DFT results

formula & space group & theory & cell length a [angstrom] & length of lattice vector c [angstrom] & mass per unit volume [g/cm^3] & mean distance to the closest neighbouring atom [angstrom] & smallest first-neighbour distance of nitrogen [angstrom] & d$_{max}$ from N to its first coordination shell [angstrom] \\
\hline
tetragonal Ti$_2$CN & P4/mmm, tetragonal & DFT (PBEsol) & 3.003 & 4.251 & 5.275 & 2.123 & 2.123 & 2.126 \\